According to DFT-r2SCAN, Ca1 Ir1 N1 Si1 [P4/nmm] has an imaginary part of the dielectric constant due to interband transitions at 0.5 eV of 5.3, an imaginary part of the dielectric constant due to interband transitions at 0.75 eV of 11, an imaginary part of the dielectric constant due to interband transitions at 1 eV of 24, an imaginary part of the dielectric constant due to interband transitions at 1.25 eV of 10, an imaginary part of the dielectric constant due to interband transitions at 1.5 eV of 8.5 and an imaginary part of the dielectric constant due to interband transitions at 2 eV of 8.9. According to r²SCAN+rVV10, HfNbTe4 [P-3m1] has an imaginary part of the dielectric constant due to interband transitions at 3 eV of 6.6 and an imaginary part of the dielectric constant due to interband transitions at 5 eV of 8.3. At the DFT-r2SCAN level, Ba1 Cu2 In5 [Immm] shows an imaginary part of the dielectric constant due to interband transitions at 3 eV of 12 and an imaginary part of the dielectric constant due to interband transitions at 5 eV of 4.7. According to DFT-r2SCAN, Ag1 Mg1 Sc2 [Fm-3m] has an imaginary part of the dielectric constant due to interband transitions at 0.5 eV of 45, an imaginary part of the dielectric constant due to interband transitions at 0.75 eV of 20, an imaginary part of the dielectric constant due to interband transitions at 1 eV of 18, an imaginary part of the dielectric constant due to interband transitions at 1.25 eV of 15, an imaginary part of the dielectric constant due to interband transitions at 1.5 eV of 11 and an imaginary part of the dielectric constant due to interband transitions at 2 eV of 12. At the DFT-r2SCAN level, Pd4 Pt1 Sn3 Sr2 [P-4m2] shows an imaginary part of the dielectric constant due to interband transitions at 3 eV of 6.6 and an imaginary part of the dielectric constant due to interband transitions at 5 eV of 4.9. According to DFT-r2SCAN, ScNiSi3 [Cmmm] has an imaginary part of the dielectric constant due to interband transitions at 0.5 eV of 35, an imaginary part of the dielectric constant due to interband transitions at 0.75 eV of 23, an imaginary part of the dielectric constant due to interband transitions at 1 eV of 18, an imaginary part of the dielectric constant due to interband transitions at 1.25 eV of 20, an imaginary part of the dielectric constant due to interband transitions at 1.5 eV of 20 and an imaginary part of the dielectric constant due to interband transitions at 2 eV of 21. According to DFT-r2SCAN, Bi1 In9 Sn2 [P4/mmm] has an imaginary part of the dielectric constant due to interband transitions at 3 eV of 7.6 and an imaginary part of the dielectric constant due to interband transitions at 5 eV of 1.4. According to DFT-r2SCAN, Cu1 Hf3 [Pm-3n] has an imaginary part of the dielectric constant due to interband transitions at 0.5 eV of 61, an imaginary part of the dielectric constant due to interband transitions at 0.75 eV of 42, an imaginary part of the dielectric constant due to interband transitions at 1 eV of 39, an imaginary part of the dielectric constant due to interband transitions at 1.25 eV of 33, an imaginary part of the dielectric constant due to interband transitions at 1.5 eV of 39 and an imaginary part of the dielectric constant due to interband transitions at 2 eV of 28.